Task: estimate the TPSS result for BaCN2 (C2/m).
Answer: calculated electronic band gap 3.45 eV

Task: estimate the PET-MAD-S 1.6 (machine-learned potential) result for W$_2$N (P6$_3$/mmc, hexagonal).
Answer: lowest zone-center optical phonon frequency (negative if imaginary) 89.23 1/cm

Task: estimate the PBEsol+D3(BJ) result for CsRb$_3$TeSe (I2$_1$2$_1$2$_1$, orthorhombic).
Answer: reciprocal of the direction-averaged inverse hole effective mass 1.779 m₀ and excess enthalpy over a mechanical mixture of P-4m2 CsRb$_3$Te$_2$ and P-4m2 CsRb$_3$Se$_2$ 4.814 meV per atom

Q: What does r2SCAN meta-GGA give for In2Sb (P63/mmc) (on the lattice of In2Bi) (remark: without LO-TO splitting)?
A: The highest optical phonon frequency at Γ is 97 1/cm.

Q: What does DFT-LDA give for AgPtSb (F-43m)?
A: The lowest zone-center optical phonon frequency (negative if imaginary) is 134.2 1/cm.

Q: What does GGA-PBEsol give for ScAlN$_2$ (Amm2, orthorhombic) (remark: without LO-TO splitting)?
A: The highest optical phonon frequency at Γ is 729 1/cm.

Q: What does PET-OMat-S (machine-learned potential) give for ZrScFePd (I4/mmm, tetragonal)?
A: The isotropic shear modulus μ (Hill approximation) is 44.97 GPa, the Hill-averaged Young's modulus is 120.1 GPa, the maximum phonon frequency at Γ (simulation cell) is 259.6 1/cm, the excess enthalpy over a mechanical mixture of P4/mmm Zr$_2$FePd and P4/mmm Sc$_2$FePd is -21.14 meV per atom, the polycrystalline Poisson's ratio ν (Hill average) is 0.335 and the v$_L$ (polycrystal) is 4.980 km s⁻¹.

Task: estimate the r2SCAN meta-GGA result for MgV2S5O (Cm) (remark: doubtful: the cell and its end members may not have kept one structure).
Answer: excess enthalpy over a mechanical mixture of C2/m MgV$_2$O$_6$ and C2/m MgV$_2$S$_6$ 40.46 meV per atom

Task: estimate the r2SCAN+D3(BJ)-ATM result for CuAl$_3$P$_2$S$_2$ (P-4m2, tetragonal).
Answer: calculated min. direct gap 1.518 eV

Q: What does MACE-MPA-0 (machine-learned potential) give for PtPd$_2$Al (I4/mcm, tetragonal)?
A: The bulk modulus K is 163 GPa.

Q: What does HSE06 hybrid DFT give for Cd3HgSb4AsP3 (Cm)?
A: The near-Fermi-level density of states (DOS, window half-width ≈ 0.4 eV) is 0.337 states/eV per atom and the excess enthalpy over a mechanical mixture of R3m Cd$_3$HgSb$_4$As$_4$ and R3m Cd$_3$HgSb$_4$P$_4$ is 2.752 meV per atom.

Q: What does DFT-LDA give for cubic MgO$_2$ (-3% isotropic strain within the (001) plane)?
A: The V/N is 8.7 Å3/atom.